Computed values

a-In–Ga–Zn–O (14.3 at.% In, 14.3 at.% Ga, 14.3 at.% Zn and 57.1 at.% O), Au at an interstitial site by HSE (remark: this method missed its lab check; a learned potential made the glass; only 3 of 6 sites gave a value; often inside a band) -> trap level σ over sites (vertical transition 0 → -1, energies from E_v) 0.21 eV